MoSeTe (space group R3m), sheet, 1 layer by optB86b-vdW => theoretical Eg^dir 1.293 eV
Ge4H, nanosheet, bromine replacing the outermost hydrogen by LDA (remark: doubtful) => electron work function 5.3 eV
AgLiS (space group Cmcm) by PBE (remark: doubtful: it includes the strain energy of another functional's geometry) => E_f -0.6 eV/atom
AgCuCl2 (space group P3m1) by PBE => θD from the mean sound velocity 141.0 K